Calculated properties

Crystal & Space group & Case & Method & Remark & Result \\
\hline
indium gallium zinc oxide (InGaZnO$_4$) & P2/m & oxygen vacancy neighboring a substitutional nitrogen impurity at the oxygen site, cation-ordered, O sites with 2 Ga + 2 Zn (mean 2.03 Å) and 3 In + 1 Zn (mean 2.12 Å) neighbours, moment 0 μB in charge state +3 and 1 μB in charge state +2 & DFT-r2SCAN & one charge is never the lowest (negative U); a lower electronic state was found; the pair isn't bound at some charges; an unsure charge correction; one charge would lose its carrier to a band; from an extrapolated curve; such values missed their lab check & lattice relaxation energy in charge state +2, starting from the relaxed structure of charge state +3 4.85 eV \\
monoclinic HfO$_2$ & P2$_1$/c & substitutional rhodium impurity at the hafnium site, N↑ − N↓ equivalent to 1 μB at q = -4 and 0 μB at q = -5 & DFT-r2SCAN & one charge is never the lowest (negative U); such values missed their lab check & lattice relaxation energy in charge state -4, starting from the relaxed structure of charge state -5 0.99 eV; Huang–Rhys factor in charge state -4, starting from the geometry of charge state -5 40; effective phonon energy ħΩ in charge state -4, along the -4/-5 configuration coordinate 19 meV; lattice relaxation energy in charge state -5, starting from the relaxed structure of charge state -4 1.23 eV; Huang–Rhys factor in charge state -5, starting from the geometry of charge state -4 54; effective phonon energy ħΩ in charge state -5, along the -4/-5 configuration coordinate 19 meV \\
α-quartz SiO2 & P3221 & As on Si's site next to interstitial H, net spin 1 μB at charge -1 and 0 μB at charge -2, in a metastable form at charge -1 & HISS & one charge is never the lowest (negative U); the pair isn't bound at some charges; such values missed their lab check & lattice relaxation energy in charge state -1, starting from the relaxed structure of charge state -2 2.10 eV; lattice relaxation energy in charge state -2, starting from the relaxed structure of charge state -1 2.12 eV \\
wurtzite GaN & - & nitrogen interstitial, N↑ − N↓ equivalent to 1 μB at q = +2 and 2 μB at q = +1 & DFT-HSE06 & such values missed their lab check & lattice relaxation energy in charge state +2, starting from the relaxed structure of charge state +1 0.85 eV; Huang–Rhys factor in charge state +2, starting from the geometry of charge state +1 24; effective phonon energy ħΩ in charge state +2, along the +2/+1 configuration coordinate 32 meV; lattice relaxation energy in charge state +1, starting from the relaxed structure of charge state +2 1.10 eV; Huang–Rhys factor in charge state +1, starting from the geometry of charge state +2 27; effective phonon energy ħΩ in charge state +1, along the +2/+1 configuration coordinate 38 meV \\